Calculations on Sr3HfCr2O9 (space group C2/m) with DFT (r2SCAN) yield a largest local spin magnetic moment μ_spin of 2.010 Bohr magnetons.
Calculations on Sr2TiMnO6 (space group Fm-3m) with TPSS (remark: not the ground state) yield a largest local spin magnetic moment μ_spin of 2.563 Bohr magnetons.